rocksalt SnSe (Fm-3m, No. 225), -0.8% equibiaxial strain in (001)
functional: r2SCAN
strain energy Es: 1.693 meV/atom
average of the two in-plane principal stresses (tension taken as positive): -1.230 GPa

GaInCu2Se4 (I-42m, No. 121), uniaxial strain ε = +0.75% along [001]
functional: PBE
strain energy Es: 0.163 meV/atom
applied uniaxial stress (σ > 0 for tension): 0.323 GPa

BN (P-6m2, No. 187), -2.4% equibiaxial strain in (0001), other strain components zero
functional: rev-vdW-DF2
strain energy Es: 37.25 meV/atom
average of the two in-plane principal stresses (tension taken as positive): -29.42 GPa

ordered Mg0.25Zn0.75O (I-42m, No. 121), +3% equibiaxial strain in (001), other strain components zero
functional: SevenNet-l3i5 (machine-learned potential)
strain energy Es: 17.42 meV/atom
average of the two in-plane principal stresses (tension taken as positive): 7.059 GPa

nevskite (BiSe), -4.5% equibiaxial strain in (0001)
functional: PBE+D3(BJ)
remark: doubtful
strain energy Es: 29.13 meV/atom

ordered Hg0.5Zn0.5S (R3m, No. 160), -2.4% equibiaxial strain in (11-20), other strain components zero
functional: PBEsol
remark: doubtful
strain energy Es: 13.58 meV/atom

Sb3AsSe3 (R3m), -1.2% uniaxial strain along [1-100]
functional: LDA
strain energy Es: 0.395 meV/atom
applied uniaxial stress (σ > 0 for tension): -0.324 GPa

Ni4CoSi10 (R-3m, No. 166), -1.2% equibiaxial strain in (0001)
functional: PET-OMat-S (machine-learned potential)
strain energy Es: 2.624 meV/atom
average of the two in-plane principal stresses (tension taken as positive): -2.663 GPa

HfO2, isolated sheet, isotropic in-plane strain of +1.2%
functional: PBEsol
strain energy Es: 5.473 meV/atom
average in-plane stress σ2D (+ tensile, − compressive): 2.386 N/m

ordered Ga0.5Al1.5O3 (R3, No. 146), +2.4% equibiaxial strain in (0001), other strain components zero
functional: CHGNet 0.3.0 (machine-learned potential)
strain energy Es: 15.64 meV/atom
average of the two in-plane principal stresses (tension taken as positive): 11.19 GPa

In2Ag2CsAs3 (P-4m2, No. 115), +0.75% equibiaxial strain in (001)
functional: SevenNet-0 (machine-learned potential)
strain energy Es: 0.322 meV/atom
average of the two in-plane principal stresses (tension taken as positive): 0.248 GPa

PbSnSSe (Pmm2), +4.5% shear strain between [010] and [100]
functional: r2SCAN
strain energy Es: 2.853 meV/atom
shear stress: 0.731 GPa

cubic Ag2O (Pn-3m, No. 224), under +1.2% shear between [001] and [110]
functional: PBEsol
strain energy Es: -0.047 meV/atom
shear stress: -0.047 GPa

C (R-3m, No. 166), uniaxial strain ε = +1% along [11-20]
functional: rVV10
strain energy Es: 2.765 meV/atom
applied uniaxial stress (σ > 0 for tension): 9.691 GPa

cubic ZnSe, -3% equibiaxial strain in (001)
functional: PBE
strain energy Es: 9.377 meV/atom
average of the two in-plane principal stresses (tension taken as positive): -2.205 GPa

NiCoRuSi6 (P3m1, No. 156), uniaxial strain ε = +2% along [1-100]
functional: SevenNet-l3i5 (machine-learned potential)
strain energy Es: 0.565 meV/atom
applied uniaxial stress (σ > 0 for tension): 0.605 GPa

ordered Al0.75In0.25P (P-43m, No. 215), +1% equibiaxial strain in (001), other strain components zero
functional: SevenNet-l3i5 (machine-learned potential)
strain energy Es: 2.272 meV/atom
average of the two in-plane principal stresses (tension taken as positive): 1.599 GPa

SnGeSi2O8 (P2/m, No. 10), -0.75% equibiaxial strain in (001)
functional: rigid-ion Morse (force field)
strain energy Es: 1.623 meV/atom
average of the two in-plane principal stresses (tension taken as positive): -3.631 GPa

Nb2S2TeSe (R3m, No. 160), -0.75% equibiaxial strain in (0001)
functional: LDA
remark: doubtful: it includes the strain energy of another functional's geometry
strain energy Es: 0.605 meV/atom

TaZrHfSe6, isolated sheet, isotropic in-plane strain of +0.75%
functional: PET-MAD-S 1.6 (machine-learned potential)
strain energy Es: 1.235 meV/atom
average in-plane stress σ2D (+ tensile, − compressive): 0.656 N/m

PbYPS (P4/mmm, No. 123), -1.2% equibiaxial strain in (001)
functional: PBE
strain energy Es: 4.595 meV/atom
average of the two in-plane principal stresses (tension taken as positive): -2.460 GPa

PbSi3CGe3 (Pmm2), +2% biaxial strain in the (100) plane, other dimensions held
functional: PET-OMAD-S (machine-learned potential)
strain energy Es: 8.276 meV/atom
average of the two in-plane principal stresses (tension taken as positive): 3.224 GPa

Sc2YLaO6 (P-6m2, No. 187), uniaxial strain ε = +3% along [1-100]
functional: PBE
strain energy Es: 5.732 meV/atom
applied uniaxial stress (σ > 0 for tension): 4.360 GPa

ordered W0.5Mo0.5Te2, isolated sheet, uniaxial strain εyy = -0.75%, y in-plane and ⊥ shortest lattice vector
functional: Stillinger-Weber (force field)
strain energy Es: 0.539 meV/atom
in-plane uniaxial stress (+ tensile, − compressive): -0.623 N/m

HgZn7SeTe7 (Pm), -2% uniaxial strain along [001]
functional: PET-OMat-S (machine-learned potential)
strain energy Es: 2.934 meV/atom
applied uniaxial stress (σ > 0 for tension): -1.583 GPa

ordered Hf0.5Ti0.5O2 (Pc, No. 7), [001] axis strained by +1.5%, remaining dimensions unchanged
functional: PET-OMat-S (machine-learned potential)
strain energy Es: 2.728 meV/atom
applied uniaxial stress (σ > 0 for tension): 5.192 GPa

InGaPSb (R3m, No. 160), uniaxial strain ε = -1.6% along [0001]
functional: PET-MAD-S 1.6 (machine-learned potential)
strain energy Es: 2.183 meV/atom
applied uniaxial stress (σ > 0 for tension): -1.626 GPa

LuNaO2 (I41/amd, No. 141), +1.5% equibiaxial strain in (001)
functional: PBE
strain energy Es: 4.387 meV/atom
average of the two in-plane principal stresses (tension taken as positive): 3.692 GPa

Ti2SrBaO6 (I4mm, No. 107), under +5.4% shear between [100] and [001]
functional: PET-OMat-S (machine-learned potential)
remark: doubtful: the cells may differ in a second way, such as a distortion that only some of them made, so their differences needn't come from the stated change
strain energy Es: 8.389 meV/atom
shear stress: 4.567 GPa

Ga3AlLi4O8 (P1, No. 1), +2.4% equibiaxial strain in (001), other strain components zero
functional: r2SCAN
strain energy Es: 7.586 meV/atom
average of the two in-plane principal stresses (tension taken as positive): 5.104 GPa

Al4PAs3 (Pmm2), -1.6% biaxial strain in the (001) plane
functional: GFN1-xTB (tight binding)
strain energy Es: 3.059 meV/atom
average of the two in-plane principal stresses (tension taken as positive): -1.463 GPa

ordered Cd0.25Zn0.75O (P3m1, No. 156), [0001] axis strained by +4.5%, remaining dimensions unchanged
functional: PET-OMAD-S+D3(BJ) (machine-learned potential)
strain energy Es: 17.23 meV/atom
applied uniaxial stress (σ > 0 for tension): 9.652 GPa